Simulation summary

compound & theory & remark & result \\
\hline
CH$_{3}$C(CH)(CH$_{3}$)NH$_{2}$(ads) → CH$_{3}$C(C)(CH$_{3}$)NH$_{2}$(ads) + H(ads) on the Ru(0001) surface & harmonic transition-state theory on r2SCAN+rVV10//rev-vdW-DF2 & the same calculation in rev-vdW-DF2 missed its lab check on barriers & base-10 logarithm of the forward reaction rate constant in s⁻¹ at 200 °C 11.5; base-10 logarithm of the forward reaction rate constant in s⁻¹ at 300 °C 11.8; base-10 logarithm of the forward reaction rate constant in s⁻¹ at 400 °C 12.0; log10 of the reverse rate constant in s⁻¹ at 300 °C, per site at unit coverages 5.7 \\
Al(CH$_{3}$)F$_{2}$(ads) → Al(CH$_{3}$)F(ads) + F(ads) on the Mo(111) surface & harmonic transition-state theory on optB88-vdW//rev-vdW-DF2 & the same calculation in rev-vdW-DF2 missed its lab check on barriers & base-10 logarithm of the forward reaction rate constant in s⁻¹ at 200 °C 4.3; base-10 logarithm of the forward reaction rate constant in s⁻¹ at 300 °C 5.8; base-10 logarithm of the forward reaction rate constant in s⁻¹ at 400 °C 6.9; log10 of the reverse rate constant in s⁻¹ at 300 °C, per site at unit coverages 10.2; log10 γ at 300 °C, γ = reaction probability per gas-surface collision 0.0 \\